Computed values

ωB97M-V//ωB97X-D3(BJ) gives the gas-phase reaction Hf(MeCp)2(CH3)2 + Si(NH2)4 → Hf(MeCp)(CH3)2(NH2) + Si(NH2)3(cyclo[C(CH3)CHCHCHCH]) (second reactant: a molecular model of an amino group; surface modeled: silicon nitride) (remark: not checked against measurements) a H(products) − H(reactants) at 298 K of 155.1 kJ mol⁻¹, a Gibbs free energy of the products relative to the reactants at 100 °C and 1 bar of 129.2 kJ mol⁻¹, a Gibbs free energy of the products relative to the reactants at 200 °C and 1 bar of 122.9 kJ mol⁻¹, a Gibbs free energy of the products relative to the reactants at 300 °C and 1 bar of 116.5 kJ mol⁻¹ and a Gibbs free energy of the products relative to the reactants at 400 °C and 1 bar of 110.1 kJ mol⁻¹.
PBE0-D3(BJ)//ωB97X-D3(BJ) predicts that the gas-phase protolysis Ru(EtCp)(dmpd) + HCOOH → Ru(HCOO)(dmpd) + EtCpH (EtCpH: 1-ethylcyclopentadiene, dmpd: 2,4-dimethylpentadienyl) (remark: the same calculation in ωB97M-V missed its lab check on transition metals' reaction enthalpies) has a H(products) − H(reactants) at 298 K of 155.6 kJ mol⁻¹.
r2SCAN-D4//ωB97X-D3(BJ) predicts that the gas-phase reaction TaI$_5$ + CH$_3$CH$_2$OH → Ta(CH$_3$CH$_2$O)I$_4$ + HI (remark: the same calculation in ωB97M-V missed its lab check on transition metals' reaction enthalpies) has a H(products) − H(reactants) at 298 K of -62.4 kJ mol⁻¹.
ωB97M-V//ωB97X-D3(BJ) predicts that the gas-phase oxygen transfer NbCp(CO)3 + N2O → NbOCp(CO)3 + N2 (remark: this method missed its lab check on transition metals' reaction enthalpies) has a H(products) − H(reactants) at 298 K of -381.3 kJ mol⁻¹, a Gibbs free energy of the products relative to the reactants at 100 °C and 1 bar of -384.1 kJ mol⁻¹, a Gibbs free energy of the products relative to the reactants at 200 °C and 1 bar of -384.9 kJ mol⁻¹, a Gibbs free energy of the products relative to the reactants at 300 °C and 1 bar of -385.9 kJ mol⁻¹ and a Gibbs free energy of the products relative to the reactants at 400 °C and 1 bar of -387.0 kJ mol⁻¹.
PW6B95-D3(BJ)//ωB97X-D3(BJ) predicts that gas-phase ligand exchange between CuI and BCl$_3$ to form CuCl and BCl$_2$I (remark: not checked against measurements) has a H(products) − H(reactants) at 298 K of 73.0 kJ mol⁻¹.
ωB97M-V//ωB97X-D3(BJ) predicts that the reaction PtCl₂(CO)₂(g) + Si₂Cl₆(g) → Pt(SiCl₃)Cl(CO)₂(g) + SiCl₄(g) (remark: not checked against measurements) has a H(products) − H(reactants) at 298 K of -134.4 kJ mol⁻¹, a Gibbs free energy of the products relative to the reactants at 100 °C and 1 bar of -131.4 kJ mol⁻¹, a Gibbs free energy of the products relative to the reactants at 200 °C and 1 bar of -130.7 kJ mol⁻¹, a Gibbs free energy of the products relative to the reactants at 300 °C and 1 bar of -130.1 kJ mol⁻¹ and a Gibbs free energy of the products relative to the reactants at 400 °C and 1 bar of -129.5 kJ mol⁻¹.
r2SCAN-D4//ωB97X-D3(BJ) predicts that the gas-phase protolysis Ti(N(CH3)2)3Cp + N2H4 → Ti(N(CH3)2)2(NH2NH)Cp + HN(CH3)2 (remark: the same calculation in ωB97M-V missed its lab check on transition metals' reaction enthalpies) has a H(products) − H(reactants) at 298 K of -11.9 kJ mol⁻¹.
PW6B95-D3(BJ)//ωB97X-D3(BJ) gives the gas-phase reaction SiH$_2$I$_2$ + PH$_3$ → PH$_2$SiHI$_2$ + H$_2$ a H(products) − H(reactants) at 298 K of -16.8 kJ mol⁻¹.
PBE0-D3(BJ)//ωB97X-D3(BJ) gives vapor-phase GeH$_4$ addition to WO$_2$Cl$_2$ producing W(GeH$_3$O)(OH)Cl$_2$ (remark: not checked against measurements; strong spin-orbit coupling is left out) a H(products) − H(reactants) at 298 K of 68.1 kJ mol⁻¹.
ωB97M-V//ωB97X-D3(BJ) predicts that the silyl-transfer reaction SiBr$_4$ + SiHCl$_3$ → SiBr$_3$SiCl$_3$ + HBr in the gas phase (remark: not checked against measurements) has a H(products) − H(reactants) at 298 K of 79.8 kJ mol⁻¹, a Gibbs free energy of the products relative to the reactants at 100 °C and 1 bar of 84.9 kJ mol⁻¹, a Gibbs free energy of the products relative to the reactants at 200 °C and 1 bar of 87.3 kJ mol⁻¹, a Gibbs free energy of the products relative to the reactants at 300 °C and 1 bar of 89.7 kJ mol⁻¹ and a Gibbs free energy of the products relative to the reactants at 400 °C and 1 bar of 92.2 kJ mol⁻¹.
CCSD(T)//ωB97X-D3(BJ) gives the exchange reaction RuCl₄(g) + SiH₂I₂(g) → RuCl₃I(g) + SiH₂ClI(g) (remark: not checked against measurements; a ground state's spin is unsure) a H(products) − H(reactants) at 298 K of -60.3 kJ mol⁻¹.
PBE0-D3(BJ)//ωB97X-D3(BJ) predicts that the gas-phase reaction SiH₃N(CH₃)₂ + (CH₃)₂NNH₂ → SiH₃NHN(CH₃)₂ + HN(CH₃)₂ has a H(products) − H(reactants) at 298 K of -1.2 kJ mol⁻¹.